First-principles data

According to DFT-r2SCAN, heavily sodium-doped ZnTe (F-43m, 1.1×10²¹ dopant atoms/cm³ on 6.25% of the zinc sites) (neutral impurity centers of point symmetry -43m, periodically repeated, lattice vectors from the r2SCAN+rVV10 pristine crystal) (remark: not checked against measurements) has an average first-shell distance around sodium of 2.843 Å, a magnitude of the Na off-centring from the lattice site of 0.00 Å and a mean NN distance dNN of the replaced atom (undoped host) of 2.633 Å.